DFT results

Calculations on FeGaRh₂O₆ in R3 with r²SCAN+U yield a formation energy from the elements of -1.45 eV/atom.

Calculations on the (100) face of Pd₂Cu₁₁Zn₇ in Pmmm with DFT (r2SCAN) yield a specific surface energy of 1.28 J/m2.